DFT results

PBEsol predicts that Hf5CdSi4 [P4/m] (middle pair) (remark: doubtful) has a pair binding energy (negative = bound) of -0.227 eV.

PBEsol predicts that Ga-site Ge (Ge_Ga) in gallium vanadium oxide (Ga3VO7) [R3m] (1 out of 9) has a M_tot per cell of 0.999 μB.

MACE-MPA-0+D3(BJ) (machine-learned potential) predicts that VSeSH [Pm] has a bulk modulus B of 43 GPa.

MGGAC predicts that In2Al4P3As3 [P3m1] has a calculated largest eigenvalue gap in the neighborhood of the Fermi level of 1.817 eV and a calculated highest occupied to lowest unoccupied eigenvalue gap of 1.817 eV.